Calculations on Co₂Te₃Se (C2/m) with r²SCAN+rVV10 yield a density of states at the Fermi energy of 0.49 per eV per atom.

Calculations on intermetallic TiCuBi (Pmma) with r²SCAN+rVV10 yield a density of states at the Fermi energy of 0.53 per eV per atom.